Calculated properties

formula; case; theory; remark; gallium-71 quadrupolar coupling C_Q [MHz]
amorphous form of InGaZnO4; "Ga atom (bonded to 4 O; 3.14 Å from the defect) at an O vacancy (charge 0; the missing O was bonded to 2 Ga and 1 Zn; nearest metals Ga at 1.3 Å, Zn at 1.9 Å, Ga at 2.5 Å, Ga at 3.1 Å and Zn at 3.4 Å)"; HSE06 on r²SCAN geometries; "such values missed their lab check; a learned potential made the glass; the sign means little, as η is near 1"; 18.2